First-principles data

planar-constrained hexagonal h-AlN with 16.7% of the cations replaced by Cr, stress-free, one quasi-random Al40Cr8N48 cell
functional: r2SCAN+rVV10
remark: an electronic state is unsure
volume per cation site: 19.72 Å³
c/a ratio: 1.240
net spin moment of the cell (from a start with parallel spins): 24 μB

AlB2-type NbB₂
functional: RPBE
remark: not checked against measurements
product ρλ of resistivity and mean free path (constant mean free path, along a): 6.18 ×10⁻¹⁶ Ω m²
product ρλ of resistivity and mean free path (constant mean free path, along c): 6.03 ×10⁻¹⁶ Ω m²
product ρλ of resistivity and mean free path (constant mean free path, averaged over directions): 6.13 ×10⁻¹⁶ Ω m²

zinc-blende AlAs, B atom occupying an As lattice site
functional: DFT-r2SCAN
remark: the spin is unsure
unpaired electrons (charge 0): 2
unpaired electrons (charge -1): 1
unpaired electrons (charge -2): 0.0
local moment on the B atom (charge 0, in its PAW sphere): 0.32 μB

otherwise Cl-saturated Si(001)(2×1), reaction PH3(g) → PH2* + H* (dissociative adsorption) at the two atoms of one dimer (bare Si and bare Si), 2.36 nm² cell
functional: r2SCAN+rVV10
remark: this method missed its lab check on barriers
activation barrier (from the adsorbed state): 0.68 eV
transition-state energy (relative to the separated reactants): -0.80 eV
reverse barrier: 1.76 eV